Crystal  Symmetry  Case  Method  Remark  Result
adsorbate-free Nb(110)  -  Cl atom (in Cl4Mo; bonded to Mo, and to 3 Nb of the surface; one of 4 alike) of the adsorbed product of the step MoCl5 → MoCl4* + Cl*, surface concentration Γ = 0.81 nm⁻²  r2SCAN+rVV10  the product may have lower forms  internuclear distance of the chlorine-molybdenum bond 2.52 Å; minimum Cl–Nb bond distance to the substrate 2.64 Å; max. Cl-Nb bond length (adsorbate-substrate) 2.74 Å; height along the surface normal, measured from the adsorbate-free slab's topmost heavy atom 2.1 Å
amorphous Al3O3N  -  reaction Al-O + HBr → Al-Br + H-O of one molecule with one Al-O bond, mean over 3 typical bonds  PBE0-D3(BJ) on r2SCAN+rVV10 geometries  the same calculation in r2SCAN+rVV10 missed its lab check on reaction energies; a learned potential made the glass; the search is unsure in glasses with a metal; many such bonds gave no path; at some sites the attacked bond doesn't fully break; at some sites it includes a lasting rearrangement of the glass  reaction energy relative to the gas-phase molecule and the pristine glass (negative = exothermic) 2.96 eV
polar o-phase (Pca21) Hf<sub>0.5</sub>Zr<sub>0.5</sub>O<sub>2</sub> (111) layer between two grounded Ir (111) contacts  -  6 cation planes thick, ordered alloy, fcc Ir strained to fit the film, abrupt single-domain model, polarization counted from cubic fluorite, with 1/2 O removed for each outermost cation at its top interface, polarized away from the top interface, planes counted from the interface that the polarization points away from  r2SCAN+rVV10  not checked against measurements  local cation–anion polar displacement normal to the interface at cation plane 2 0.17 Å; local cation–anion polar displacement normal to the interface at cation plane 3 0.18 Å; local cation–anion polar displacement normal to the interface at cation plane 4 0.18 Å; local cation–anion polar displacement normal to the interface at cation plane 5 0.18 Å; local cation–anion polar displacement normal to the interface at cation plane 6 0.24 Å
amorphous gallium zinc oxide with an atomic Ga:Zn ratio of 1:2  -  24 Ga atoms, defect-free quenched configuration #7  r²SCAN  such values missed their lab check; a learned potential made the glass  mean absolute C_Q(⁷¹Ga) (all sites) 14.5 MHz; average absolute ⁷¹Ga NQCC (C_Q) across the 23 sites bonded to 4 O atoms 14.1 MHz
post-reaction complex of the ligand exchange Co(CH<sub>2</sub>CHCH<sub>2</sub>)(CO)<sub>3</sub> + SiH(CH<sub>3</sub>)<sub>3</sub> → CoH(CO)<sub>3</sub> + Si(CH<sub>2</sub>CHCH<sub>2</sub>)(CH<sub>3</sub>)<sub>3</sub> in the gas phase  -  spin singlet  ωB97X-D3(BJ)  -  silicon–carbon distance for the bond that the reaction forms 1.89 Å; Mayer bond index of the Si-C bond that the reaction creates 1.03
Zr_Al defect near the interface between amorphous ZrO<sub>2</sub> and the amorphous Al<sub>2</sub>O<sub>3</sub> beneath it  -  d = 0.8 Å from interface 1 into a-Al<sub>2</sub>O<sub>3</sub>, local coordination 5 × O  HSE  one site in one model; shallow levels aren't counted; includes a wider rearrangement of the stack  equilibrium trap charge state with E<sub>F</sub> at E<sub>v</sub> of a-ZrO<sub>2</sub> 1 e; equilibrium charge state at E<sub>F</sub> = E<sub>C</sub> in a-ZrO<sub>2</sub> -1 e
SiO<sub>2</sub>(101) (α-cristobalite, 4.9 single silanols/nm²)  -  band of the O-H stretch of hydrogen-bonded OH bonded to Si (the higher in wavenumber of 2 such; one mode per cell) at the reacting site before the step Sn-O-H* + HfCl4 → Sn-O-HfCl3* + HCl (earlier: SnCl4 binds at O-H and loses Cl as HCl, then H2O replaces the grafted group's Cl with OH, releasing HCl (three times)), 1.6 nm² surface cell  r2SCAN+rVV10  such values missed their lab check in r2SCAN+rVV10; rough for a hydrogen-bonded group  ν<sub>anh</sub> (Morse estimate) 3164 cm^-1
ordered Mg<sub>0.5</sub>Zn<sub>0.5</sub>O  Pmc2<sub>1</sub>, no. 26  Pb<sub>Mg</sub> defect, ordered alloy  r²SCAN  -  number of unpaired spins in charge state +2 0.0; number of unpaired spins in charge state +1 1; number of unpaired spins in charge state 0 0.0; Pb local moment for q = +1 (PAW sphere) 0.15 μB
HfO<sub>2</sub>  Pca2<sub>1</sub>, no. 29  La<sub>Hf</sub> defect, +1 charge state, S = 1, near-C1 symmetry  r2SCAN on HSE06 geometries  a lower, rearranged state exists; the defect's images may have set the spin's place; the electron may be partly the host's own  summed spin population Σρ(Hf) -0.06 electrons; summed spin population Σρ(La) 0.05 electrons; summed spin population Σρ(O) 2.01 electrons
amorphous SiO2 between TiN(001) electrodes with 1.7 more O per nm²  -  O atom (bonded to 2 Si at 1.62 to 1.65 Å with an angle of 127°; 2.8 Å from the defect's centre; 4.3 Å into the amorphous SiO2 from the electrode's outer plane) at N on O's site (1.9 Å into the amorphous SiO2 from the electrode's outer plane) in a stack  r2SCAN ΔSCF  atoms' shifts narrowly missed their lab check; one small model of the interface; the oxide's binding energies are probably too high  O 1s core-electron binding energy (CEBE) from the Fermi level, with one-line calibration to experiment 532.49 eV
amorphous indium gallium oxide with an atomic In:Ga ratio of 2:1  -  O atom (bonded to 1 In and 2 Ga at 1.83 to 2.15 Å), defect-free quenched configuration #8  HSE06 on r2SCAN geometries  such values missed their lab check; a learned potential made the glass  C_Q(¹⁷O) 5.56 MHz
bare bixbyite Y2O3(111)  -  S atom (in C2H5S; bonded to C, and to 3 Y of the surface) of reacted EtSH (split into C2H5S (on Y) and H (on O)), coverage 0.52 per nm²  r2SCAN+rVV10  other products may be lower  internuclear distance of the sulfur-carbon bond 1.83 Å; minimum S–Y bond distance to the substrate 2.90 Å; max. S-Y bond length (adsorbate-substrate) 3.04 Å; height along the surface normal, measured from the adsorbate-free slab's topmost heavy atom 0.9 Å
adsorbate-free Mo(110)  -  surface Mo atom (bonded to 10 Mo, and to C and Si of the adsorbate; 0.2 Å above the adsorbate-free surface's top heavy atom; one of 2 alike) beside reacted SiMe3F (split into C2H6FSi (on Mo) and CH3 (on Mo)), surface concentration Γ = 0.89 nm⁻²  r2SCAN+rVV10  other products may be lower  min. Mo-Mo bond distance 2.69 Å; upper end of the Mo–Mo bond-length range 3.21 Å; bond length between surface Mo and adsorbate C 2.38 Å; bond length between surface Mo and adsorbate Si 2.62 Å
4H-SiC  -  (C<sub>Si</sub>–P<sub>Si</sub>) defect complex, lowest formation energy configuration for each q  r²SCAN  not checked against measurements  relaxation volume ΔV<sub>rel</sub> of the +1 charge state, Fermi energy at the valence band edge -12.1 Å^3; V<sub>rel</sub> (q = +1, E<sub>F</sub> = CBM) -11.8 Å^3; ∂E^f/∂ε<sub>biax</sub>, (001) plane, tensile ε > 0, q = +1, E<sub>F</sub> = VBM 282 meV/%; lowest slope of formation energy vs. tensile strain among defect orientations, uniaxial stress along [100], charge +1, Fermi level at the valence band maximum 107 meV/%; maximum strain derivative of the defect formation energy over orientations, uniaxial tension along [100], charge state +1, Fermi level at the VBM 121 meV/%
W  Pm-3n, no. 223  dissolved Re  optB86b-vdW on r2SCAN geometries  the same calculation in r2SCAN missed its lab check on differences between solutes  Q<sub>vac</sub> (equilibrium, from the most stable site) 6.50 eV
Nb at the coincidence interface of Rh(111) with Ti-terminated TiN(111)  -  one solute atom per 1.00 nm², matched at 16:13 surface cells, rotated by 13.9°, TiN strained by -0.4% and -0.4%  GGA-PBEsol  the same calculation in r2SCAN missed its lab check; an idealized interface, with no sites tried inside the TiN; the conductor would break within itself first  free-surface minus interface segregation energy per solute atom (Rice-Wang, negative = embrittling), with the solute on the TiN fracture surface 3.60 eV
ordered In<sub>0.25</sub>Al<sub>0.75</sub>As  P-43m, no. 215  Zr<sub>Al</sub> defect, ordered alloy  DD-RSH-CAM  a lower state may be missing; a further charge may be stable; this method missed its lab check  highest thermodynamically stable charge state 1 e
an O vacancy near the interface of Al2O3/SiO2 on Si(001)  -  1.4 Å into the amorphous SiO2 from interface 4, the lower (001) face of Si against SiO2, at a site bonded to 2 Si, Fermi level at the VBM of Si, against O2 molecules  HSE  one site in one model; includes a wider rearrangement of the stack; not checked against measurements  formation energy for a defect charge of +2 6.19 eV
bare GaN (10-10) substrate  -  surface N atom (bonded to 3 Ga, and to Al of the adsorbate; 0.1 Å above the adsorbate-free surface's top heavy atom; one of 2 alike) beside reacted AlMe3 (split into CH3Al (on Ga and N) and 2 × CH3 (on Ga)), surface concentration Γ = 1.01 nm⁻²  PBEsol ΔSCF on r2SCAN+rVV10 geometries  its lab check passed, but had no case like this; other products may be lower  N 1s core-level binding energy (CLBE, from the surface's pre-adsorption vacuum level, aligned to one measured peak) 401.91 eV; N 1s binding energy shift relative to the substrate peak -0.17 eV
1L-ZrSe<sub>2</sub> on polar 1L-In<sub>2</sub>S<sub>3</sub> (α-In<sub>2</sub>Se<sub>3</sub> type)  -  (1×1)/(1×1) cell, lattice mismatch taken up by the polar layer, its dipole and fourfold-coordinated side facing ZrSe<sub>2</sub>  rev-vdW-DF2  not checked against measurements  out-of-plane electrostatic potential difference Δφ, vacuum above minus below 1.454 V
fivefold site on the (100) surface of ScF<sub>3</sub>  -  reaction Sc(OH)* + 2 F* → Sc vacancy + ScF2(OH)(g) at a top Sc atom (originally bonded to 5 F), 1.62 nm² supercell  HSE06-D3(BJ)//r2SCAN+rVV10  not checked against measurements; includes a rearrangement of the surface; the vacancy's form may be peculiar to r2SCAN+rVV10  E<sub>des</sub> of the etch product 5.87 eV
freestanding (101)-oriented tetragonal ZrO<sub>2</sub> (P42/nmc) thin film with a thickness of 6 cation layers  -  hkl for a 3.6 × 3.6 × 5.2 Å cell, adsorbate-free, 1 Zr → Ca substitution + 1 O vacancy per 45 Å² cell, Ca in cation layer 1 from the surface  r2SCAN+rVV10  not checked against measurements; the k-mesh can miss a band edge  ionization energy (IE) on the side nearer the dopant atoms 6.46 eV; ionisation energy of the far face 6.99 eV; electron affinity (EA) at the face closest to the dopants 2.35 eV; electron affinity of the far surface 2.89 eV; calculated energy gap (counting any surface states) 4.10 eV
reaction Co(EtCp)2* → Co(cyclo[C(CHCH3)CHCHCHCH])(EtCp)* + H* on Si-terminated CoSi2(111) precovered with 4.7 I per nm²  -  supercell area of 1.49 nm²  harmonic transition-state theory on rev-vdW-DF2  this method missed its lab check on clean surfaces' barriers; may be too fast, as any rise to the separated fragments isn't counted  log10(reaction probability per collision from the gas) at 300 °C, site blocking by the layer ignored -2.1
baddeleyite (ZrO<sub>2</sub>)  -  (Nb<sub>Zr</sub>–O<sub>i</sub>) defect complex, charge 0, spin 1/2, about C1 symmetry, nucleus: O with 3 Zr at 2.06 to 2.12 Å, 4.41 Å from the atom with the most spin  HSE  this charge is never the stable one  Fermi contact hyperfine coupling a<sub>iso</sub> of ¹⁷O -5.39 MHz; ¹⁷O anisotropic HFCC A<sub>aniso</sub> (A∥ = A<sub>iso</sub> + 2A_aniso) -3.04 MHz; ¹⁷O quadrupole coupling constant -0.84 MHz; quadrupole asymmetry parameter 0.73; site spin magnetisation (Voronoi-cell integration) 0.017 electrons; s-projected spin magnetization within the atom's PAW sphere 0.001 electrons
TiC  Fm-3m, no. 225  N trapped at a vacancy of Ti, N with 5 NN Ti, host C off-site, incl. E<sub>f</sub>(V_Ti) relative to pure Ti, N uptake from NH<sub>3</sub> giving off H<sub>2</sub>  PBEsol on rescaled r2SCAN geometries  not checked against measurements  heat of solution without zero-point correction 4.86 eV; solution energy E<sub>sol</sub> with r²SCAN ZPE 4.45 eV
the gas-phase ligand exchange NbBr5 + Al(N(CH3)2)3 → Nb(N(CH3)2)Br4 + Al(N(CH3)2)2Br  -  -  ωB97X-D3(BJ)  -  entropy of reaction at 298 K and 1 bar 31.0 J/(mol K); zero-point energy correction to the reaction enthalpy 1.3 kJ mol⁻¹
amorphous gallium zinc oxide with an atomic Ga:Zn ratio of 1:1  -  Zn atom (bonded to 4 O; 2.52 Å from the defect) at interstitial H (charge -1; as a hydroxyl; nearest metals Zn at 2.4 Å, Zn at 2.5 Å, Ga at 2.6 Å, Ga at 2.7 Å and Zn at 2.7 Å)  HSE06 on r2SCAN geometries  such values missed their lab check; a learned potential made the glass; metals trap two of the electrons; includes a lasting rearrangement of the glass  ⁶⁷Zn NMR quadrupolar coupling parameter C_Q -27.9 MHz
Fe on In's site near the interface of amorphous HfO2 on amorphous In3GaZn2O8  -  0.7 Å into the amorphous In3GaZn2O8 from interface 2, at a site bonded to 6 O  r²SCAN  one site in one model; one charge is only metastable; the glass itself may hold the carrier  E(0/-1) − E<sub>V</sub>, with E<sub>V</sub> of amorphous In<sub>3</sub>GaZn<sub>2</sub>O<sub>8</sub> 2.14 eV
amorphous InGaZnO4 (cooled at 3 K/ps)  -  O atom (bonded to 3 In and 1 Zn; 2.76 Å from the defect) at an O vacancy with one H 2.2 Å away (charge -1; as H on metal; the missing O was bonded to 2 Ga and 1 Zn; the metals nearest to the vacant site are Ga at 1.6 Å, Ga at 1.6 Å, Zn at 2.1 Å, Ga at 3.2 Å and Zn at 3.4 Å)  r²SCAN  not checked against measurements; a learned potential made the glass; metals trap two of the electrons, and in HSE06 such forms are almost never as stable as charge +1; without the cell's charged background, about 0.2 eV higher per unit of positive charge; with the core hole its sign may differ  initial-state contribution to the O 1s binding energy shift from the average over O atoms in the defect-free film -0.03 eV; initial-state O 1s core-level shift (CLS) from the same atom's binding energy in the pristine structure -0.16 eV
hydroxylated α-Al<sub>2</sub>O<sub>3</sub>(0001) slab carrying 15.3 bridging OH groups per square nanometre  -  reaction O-H* + (O)2SiH2* → (O)3SiH* + H2 (later ligand exchange; following O-H* + SiH2Cl2 → O-SiH2Cl* + HCl and then O-H* + O-SiH2Cl* → (O)2SiH2* + HCl; the grafted Si is bonded to two O of the surface), cell area 1.37 nm²  HSE06-D3(BJ)//r2SCAN+rVV10  not checked against measurements  reaction energy to the separated products -0.18 eV; E<sub>adsorbed</sub> products − E<sub>reactants</sub>, before desorption -0.27 eV; desorption energy E<sub>des</sub> of the gaseous product 0.10 eV
a-InGaZnO (In:Ga:Zn = 4:1:1)  -  O atom (neighbours Zn at 1.97 Å (which has 5 O), Ga at 1.97 Å (4 O), In at 2.19 Å (3 O), In at 2.22 Å (6 O); 3.6 Å from the defect) at an O vacancy (charge 0; the missing O was bonded to 3 In; nearest metals In at 1.5 Å, In at 2.3 Å, In at 2.8 Å, In at 3.8 Å and In at 3.9 Å)  HSE06 ΔSCF on r2SCAN geometries  not checked against measurements; a learned potential made the glass; includes a lasting rearrangement of the glass  ΔBE(O 1s) relative to the O mean in the defect-free film -0.02 eV
GaSb  F-43m, no. 216  Fe on Ga's site at the Sb core of the 90° Shockley partial, Burgers vector 1/6⟨112⟩, line along ⟨110⟩, glide plane (111), core structure: glide set, with the double-period reconstruction, one defect per 17.3 Å of line  r²SCAN  this method missed its lab check in Si; includes the potential of a charged line, which depends on the cell  defect–dislocation interaction energy at defect charge q = -1, with attraction counted as positive 0.60 eV